Calculations on a missing Ba atom (v_Ba) in barium monotelluride (P6_3/mmc, hexagonal) with HSE06 hybrid DFT (remark: further charges may be stable) yield a charge-state transition level (+2/0) referenced to the VBM of 0.05 eV, a charge-state transition level (+2/0) under the CBM of 1.96 eV, a charge-state transition level (0/-2) referenced to the VBM of 0.49 eV and a charge-state transition level (0/-2) under the CBM of 1.52 eV.